Compound & Symmetry & System & Theory & Remark & Result \\
\hline
SiS2 & - & (110)-cut slab, ca. 10 Å thick & DFT (PBE) & - & lattice parameter along the a axis 7.991 Å; lattice parameter b 8.715 Å; mean nearest-neighbor separation 2.096 Å; vertical distance between the top and bottom atoms 9.818 Å \\
Nb2TaC3 & P2/m, monoclinic & neutral vacant niobium site (Vac_Nb) (site 3 of 3), 24-atom host supercell & r2SCAN+SOC & - & density of states N(E) averaged over approximately EF ± 0.4 eV 0.294 states/eV per atom \\
Sn3CSi8 & Cm, monoclinic & - & DFT (PBE) & doubtful: it includes the strain energy of another functional's geometry & ΔHf 0.18 eV atom⁻¹ \\
cubic ReO3 & - & - & r2SCAN meta-GGA & doubtful & density of states N(E) averaged over approximately EF ± 0.4 eV 0.250 states/eV per atom \\